ordered W0.25Mo0.75Te2 in Imm2, biaxially strained by -3.6% in the (001) plane by LAK → theoretical smallest direct gap 0.965 eV
Na3Cl2Br in I4/mmm by GW (G₀W₀@PBE) → theoretical smallest direct gap 7.474 eV